## KBaCu (space group P-3m1)
r²SCAN results
net magnetic moment: 0.00 μB per atom